Computed values

encounter complex for gas-phase conversion of NbBr5 and AlCl3 into NbBr4Cl and AlBrCl2 by ligand exchange, singlet | ωB97X-D3(BJ) | r(Al–Br) for the bond made in the reaction 2.49 Å | Mayer bond order of the Al–Br bond formed in the reaction 0.56
encounter complex for gas-phase conversion of ScBr3 and Al(CH3)2Cl into ScBr2Cl and Al(CH3)2Br by ligand exchange, singlet | ωB97X-D3(BJ) | r(Al–Br) for the bond made in the reaction 2.47 Å | Mayer bond order of the Al–Br bond formed in the reaction 0.54
gaseous AlBr3(C2H4) | PBE0-D3(BJ) | Al-Br bond length (central atom to ligand) 2.260 Å | Al-C bond length (central atom to ligand) 2.521 Å | central Al atomic charge from intrinsic atomic orbitals 0.80 e | central-atom Al charge from Bader charge analysis 2.33 e
post-reaction complex of the ligand exchange SiBr4 + AlCl3 → SiBr3Cl + AlBrCl2 in the gas phase, singlet | ωB97X-D3(BJ) | r(Al–Br) for the bond made in the reaction 2.24 Å | Mayer bond order of the Al–Br bond formed in the reaction 1.17